Computed values

| compound | system | method | remark | IR intensity per cell from the dynamic dipole normal to the surface [km/mol] |
|---|---|---|---|---|
| bare α-quartz SiO2(0001), closed by siloxane bridges | band of the Hf-Cl stretch of Cl bonded to Hf (one mode per cell) at the reacting site after the step HfCl4 → HfCl3* + Cl*, 1.4 nm² surface cell | rev-vdW-DF2 | not checked against measurements; the product may have lower forms | 17 |
| (001) face of silicon (2×1 structure, rest of the surface covered with H) | band of the bend of GeH bonded to Ge and two Si (2 modes per cell) at the reacting site after the step SnH4(g) → SnH3* + H* (at the two atoms of one dimer (bare Ge and bare Ge)), 2.4 nm² surface cell | GGA-PBEsol | not checked against measurements; the product may have lower forms | 0.7 |